{"compound": "added silver atom in borosilicate glass with B:Si = 4:15", "system": "charge state q = -1, electron chemical potential at midgap, average over the cells' most stable sites", "method": "DD-PBE0 on r²SCAN geometries", "remark": "not checked against measurements; the glass is a bond-switching model", "solution energy relative to an isolated Ag atom [eV]": 3.38}
{"compound": "additional yttrium atom in an amorphous SiOCN matrix containing 11% hydrogen", "system": "charge state q = +2, electron chemical potential at midgap, average over the cells' most stable sites", "method": "r2SCAN meta-GGA", "remark": "not checked against measurements; the glass is a bond-switching model", "solution energy with bulk yttrium as the reference state [eV]": 0.13, "solution energy relative to an isolated Y atom [eV]": -3.98}
{"compound": "an extra Co atom in amorphous ZrSiO4", "system": "charge -1, Fermi level at mid-gap, mean over cells' lowest sites", "method": "PBEsol on r²SCAN geometries", "remark": "not checked against measurements; a learned potential made the glass; this method may prefer other sites", "solution energy with bulk cobalt as the reference state [eV]": 3.88, "solution energy relative to an isolated Co atom [eV]": -1.94}
{"compound": "Mo3Si", "space_group": "Pm-3n", "system": "Au on Mo's site", "method": "RPBE on r²SCAN geometries", "remark": "not checked against measurements", "solution energy of Au relative to bulk Au and bulk Mo [eV]": 2.74}
{"compound": "an extra Ti atom in amorphous Si3N4", "system": "charge +4, Fermi level at mid-gap, mean over cells' lowest sites", "method": "r²SCAN+rVV10 on r²SCAN geometries", "remark": "not checked against measurements; a learned potential made the glass; the guest binds to a flaw of the glass in some cells", "solution energy with bulk titanium as the reference state [eV]": 2.98, "solution energy relative to an isolated Ti atom [eV]": -1.90}
{"compound": "tetragonal niobium nitride Nb4N3", "space_group": "I4/mmm", "system": "Ti_i", "method": "RPBE on r²SCAN geometries", "remark": "not checked against measurements", "E_sol(Ti) vs. bulk Ti [eV]": 5.46}
{"compound": "tetragonal tungsten silicide WSi2", "space_group": "I4/mmm", "system": "Fe_i", "method": "r2SCAN meta-GGA", "remark": "not checked against measurements; may not be converged with the cell's size", "E_sol(Fe) vs. bulk Fe [eV]": 3.74}
{"compound": "hexagonal tantalum silicide TaSi2", "space_group": "P6_222", "system": "O at a vacancy trap on the Si sublattice, O adjacent to 1 Si, including the cost of creating the vacancy, H2O as O source with H2 as by-product, elemental reservoir for the removed Si", "method": "RPBE on rescaled r²SCAN geometries", "remark": "not checked against measurements", "dissolution energy neglecting zero-point vibrations [eV]": 2.93, "zero-point-corrected dissolution energy (zero-point term from r²SCAN) [eV]": 2.72}
{"compound": "tetragonal Ti-Al compound TiAl3", "space_group": "I4/mmm", "system": "I at a vacancy trap on the Al sublattice, most favorable of the nonequivalent Al sites, I surrounded by 4 Ti and 8 Al, counting the cost of creating the vacancy, I supplied by HI with H2 evolution, Al chemical potential from its elemental phase", "method": "r²SCAN+rVV10 on rescaled r²SCAN geometries", "remark": "not checked against measurements", "dissolution energy neglecting zero-point vibrations [eV]": 2.05, "zero-point-corrected dissolution energy (zero-point term from r²SCAN) [eV]": 2.07}
{"compound": "extra Ni atom in OSG (SiCOH) with a CH3:Si ratio of 1:3", "system": "charge state q = +2, electron chemical potential at midgap, average over the cells' most stable sites", "method": "r²SCAN+rVV10 on r²SCAN geometries", "remark": "not checked against measurements; the glass is a bond-switching model", "solution energy with bulk nickel as the reference state [eV]": 4.48, "solution energy relative to an isolated Ni atom [eV]": -0.37}
{"compound": "trigonal tungsten carbide W2C", "space_group": "P-31m", "system": "Be_i", "method": "optB86b-vdW on r²SCAN geometries", "remark": "not checked against measurements", "E_sol(Be) vs. bulk Be [eV]": 1.59}
{"compound": "a-GeS2", "system": "one Xe atom, most favorable site in one cell, center to nearest glass atom 3.81 Å before insertion, shortest contact after insertion 3.88 Å for Xe–S", "method": "r²SCAN on r²SCAN+rVV10 geometries", "remark": "not checked against measurements; a learned potential made the glass", "dissolution energy (referenced to the free gas, negative if favorable) [eV]": -0.07}
{"compound": "K atom inserted into amorphous Ni60Nb40", "system": "largest interstitial voids as initial sites, relaxed, arithmetic mean over sites", "method": "PBEsol on r²SCAN geometries", "remark": "not checked against measurements; a learned potential made the glass", "solution energy with bulk potassium as the reference state [eV]": 5.02, "dissolution energy at the saddle point of the lowest-barrier hop, relative to bulk K [eV]": 6.64}
{"compound": "a-LaAlO3", "system": "one H2O molecule, most favorable site in one cell, center to nearest glass atom 2.27 Å before insertion, shortest contact after insertion 1.53 Å for H–O", "method": "rev-vdW-DF2 on r²SCAN+rVV10 geometries", "remark": "not checked against measurements; a learned potential made the glass; for the intact gas, which may also react with the glass", "dissolution energy (referenced to the free gas, negative if favorable) [eV]": -0.88}
{"compound": "NbB2", "space_group": "P6/mmm", "system": "Y on Nb's site", "method": "r2SCAN meta-GGA", "remark": "not checked against measurements; the ideal crystal is unstable in this method", "solution energy of Y relative to bulk Y and bulk Nb [eV]": 0.24}
{"compound": "amorphous MgSiO3", "system": "one Ar atom, at one cell's lowest site, centred 2.27 Å from the nearest atom of the undisturbed glass, closest contact Ar to O 2.66 Å", "method": "rev-vdW-DF2 on r²SCAN+rVV10 geometries", "remark": "not checked against measurements; a learned potential made the glass", "dissolution energy (referenced to the free gas, negative if favorable) [eV]": 0.87}